DFT results

Mn2Fe3PdNi4 in #99, uniaxial strain ∥ [110]: +0.5%; DFT (PBE); lattice constant a 2.653 Å; lattice constant c 17.45 Å; density 8.360 g/cm³; mean distance to the nearest neighbour 2.530 Å; shortest distance from Fe to its first shell of neighbours 2.506 Å; longest distance from Fe to its first shell of neighbours 2.687 Å
GeSiCSn in #31, uniaxial strain ∥ [001]: +1%; MACE-MPA-0 (machine-learned potential); energy relative to the unstrained cell 0.395 meV/atom; uniaxial stress, positive in tension 0.686 GPa
L12 LuAl3 in #221, +1% equibiaxial strain in (001); DFT (PBE) (remark: without LO-TO splitting); highest zone-center phonon 270 cm-1
InGa5N6 in #156; DFT (PBEsol); volume 12.0 Å³/atom